When PbZrP₂O₈ (P3̄m1) is calculated with DFT-LDA (remark: doubtful), the conduction-band effective mass is 1.01 mₑ.

We ran OFR2 on Te₃Se₅O₁₈ (R3) and found that its conduction-band effective mass is 3.74 mₑ.

When Na3AgCl3Br (Pm-3m) is calculated with AM05, the conduction-band effective mass is 0.34 mₑ.

We ran r²SCAN on Cu₃VS₃Se (R3m) and found that its conduction-band effective mass is 1.75 mₑ.

When Zn₃HgS₃Se (Amm2) is calculated with r2SCAN+SOC, the conduction-band effective mass is 0.14 mₑ.

When CaLaZnNbO₆ (P1) is calculated with DFT-LDA (remark: doubtful), the conduction-band effective mass is 1.44 mₑ.

When HfTi₂FeOs₂Al₆ (Imm2) is calculated with HISS, the conduction-band effective mass is 0.37 mₑ.

We ran r²SCAN on CsRb₃Ca₄As₂Sb₂ (I4mm) and found that its conduction-band effective mass is 0.26 mₑ.

We ran GGA-PBEsol on KLiMgS₂ (I4̄m2) and found that its conduction-band effective mass is 0.29 mₑ.

When LiHfPtIn (F4̄3m) is calculated with LAK, the conduction-band effective mass is 1.10 mₑ.

We ran HSE12s on Na₂TlPSe₄ (I4̄2m) and found that its conduction-band effective mass is 1.78 mₑ.

We ran r²SCAN on SrCuYS₃ (Cmcm) and found that its conduction-band effective mass is 0.65 mₑ.

When Mg4ZrSnO8 (P2/m) is calculated with GGA-PBEsol, the conduction-band effective mass is 0.41 mₑ.

We ran DFT-LDA on Ag₂SbAlSe₄ (I4̄) and found that its conduction-band effective mass is 0.61 mₑ.

We ran r²SCAN on Ba5S4Se (C2/m) (remark: doubtful) and found that its conduction-band effective mass is 0.44 mₑ.

We ran GGA-PBEsol on ordered Hf₀.₂₅Zr₀.₇₅O₂ (C222) and found that its conduction-band effective mass is 0.62 mₑ.